First-principles data

Formula  Space group  Functional  Volume per atom [Å3/atom]
nickel aluminum sulfide NiAl2S4  P-3m1  r2SCAN+rVV10  19